Calculated properties

Compound; Case; Theory; Remark; Monolayer thickness (from the uncoated surface's top atom to the molecules', not counting H) [Å]
pristine (111) facet of Cu; ordered monolayer of the carboxylic acid C12H24O2 (R-COOH → RCOO* + ½ H2, R = undecyl), 5.21 molecules per nm², 2 per cell; rev-vdW-DF2; this kind of calculation missed its lab check; 15.3